With r2SCAN+rVV10, we obtain for VFeSb(110) covered by LaCuO3(01-12) a minimum atom–atom distance between film and substrate of 1.70 Å and an interface dipole of 2.34 eV. Calculations on rhombohedral LaAlO3(10-14) covered by TiAl(101) with r2SCAN+rVV10 yield a minimum atom–atom distance between film and substrate of 1.83 Å and an interface dipole of 1.14 eV. With r2SCAN+rVV10, we obtain for CuGaO2(01-12) covered by ZrSi(010) a minimum atom–atom distance between film and substrate of 1.78 Å and an interface dipole of 0.0762 eV. With r2SCAN+rVV10, we obtain for CaO(100) covered by BaAu2P4(001) a minimum atom–atom distance between film and substrate of 1.74 Å. Calculations on Pm-3n W(100) on P42/mnm MgF2(110) with r2SCAN+rVV10 yield a minimum atom–atom distance between film and substrate of 2.21 Å and an interface dipole of 0.214 eV. Calculations on CdO(100) covered by HfIr3(110) with r2SCAN+rVV10 yield a minimum atom–atom distance between film and substrate of 2.04 Å and an interface dipole of 0.432 eV. With r2SCAN+rVV10, we obtain for LaCuO2(11-20) covered by Nb3Si2(100) a minimum atom–atom distance between film and substrate of 2.01 Å and an interface dipole of 1.69 eV. Calculations on AlSb(100) covered by TaC(100) with r2SCAN+rVV10 yield a minimum atom–atom distance between film and substrate of 2.03 Å and an interface dipole of -1.22 eV. With r2SCAN+rVV10, we obtain for P42/mnm MgF2(110) on Fd-3m Si(111), fit 3 a minimum atom–atom distance between film and substrate of 1.87 Å. With r2SCAN+rVV10, we obtain for P-3m1 Ta2C(0001) on P-3m1 La2O3(0001) a minimum atom–atom distance between film and substrate of 2.20 Å and an interface dipole of 3.28 eV. With r2SCAN+rVV10, we obtain for P63/mmc La(0001) on C2/c ZnSiO3(110) a minimum atom–atom distance between film and substrate of 2.43 Å and an interface dipole of -1.71 eV. With r2SCAN+rVV10, we obtain for Ca3GeO(100) covered by Cu(111), coincidence cell 2 a minimum atom–atom distance between film and substrate of 2.55 Å and an interface dipole of 2.68 eV. With r2SCAN+rVV10, we obtain for Cu3NbS4(100) covered by Cu(100) a minimum atom–atom distance between film and substrate of 2.21 Å and an interface dipole of -0.319 eV. With r2SCAN+rVV10, we obtain for CaCrO4(101) covered by ScPt3(110) a minimum atom–atom distance between film and substrate of 2.12 Å and an interface dipole of 0.271 eV. With r2SCAN+rVV10, we obtain for CuGaSe2(103) covered by Cu(100), coincidence cell 2 a minimum atom–atom distance between film and substrate of 2.40 Å and an interface dipole of -0.252 eV. With r2SCAN+rVV10, we obtain for K2SO4(001) covered by Ti2AlN(0001), coincidence cell 2 a minimum atom–atom distance between film and substrate of 2.18 Å and an interface dipole of 4.48 eV. With r2SCAN+rVV10, we obtain for KAlF4(001) covered by Ta2Si(101) a minimum atom–atom distance between film and substrate of 2.00 Å and an interface dipole of 4.30 eV. With r2SCAN+rVV10, we obtain for Sr3SiO(010) covered by WN(0001) a minimum atom–atom distance between film and substrate of 2.37 Å and an interface dipole of 4.76 eV. With r2SCAN+rVV10, we obtain for Pnnm NiSb2(010) on Cmcm BaCu4S3(010) a minimum atom–atom distance between film and substrate of 3.29 Å and an interface dipole of 1.92 eV. Calculations on LaOF(101) covered by Al(110) with r2SCAN+rVV10 yield a minimum atom–atom distance between film and substrate of 1.79 Å and an interface dipole of 1.63 eV. Calculations on InGaP2(112) [zincblende (110)] covered by PrPt2(110) with r2SCAN+rVV10 yield a minimum atom–atom distance between film and substrate of 2.30 Å and an interface dipole of -0.507 eV. With r2SCAN+rVV10, we obtain for AgIn5Se8(001) covered by ZrIr3(110) a minimum atom–atom distance between film and substrate of 2.46 Å and an interface dipole of -0.668 eV. Calculations on Fm-3m TiN(100) on P42/nmc Zn3P2(001) with r2SCAN+rVV10 yield a minimum atom–atom distance between film and substrate of 2.00 Å and an interface dipole of -0.209 eV. With r2SCAN+rVV10, we obtain for InGa3N4(010) [wurtzite (11-20)] covered by Y2BiO2(001) a minimum atom–atom distance between film and substrate of 2.31 Å and an interface dipole of -0.476 eV.